[rev-vdW-DF2] Si-terminated MnP-type RhSi(011) with one Si atom replaced by S at a depth of 1.4 Å, axes b < a < c, S relaxes off the site: S height above the topmost atoms of the clean surface = 0.34 angstrom, off-centre displacement of the sulfur atom = 1.72 angstrom, d_min(S–Si) = 2.38 angstrom, d_min(S–Rh) = 2.40 angstrom, Bader charge on S = -0.56 e, largest atomic displacement in the host lattice = 0.97 angstrom
[rev-vdW-DF2] Ni/Si-terminated NiSi(111) with one Si atom 4.9 Å below the surface replaced by S, axes b < a < c: S height above the topmost atoms of the clean surface = -4.96 angstrom, off-centre displacement of the sulfur atom = 0.07 angstrom, d_min(S–Ni) = 2.22 angstrom, Bader charge on S = -0.55 e, largest atomic displacement in the host lattice = 0.10 angstrom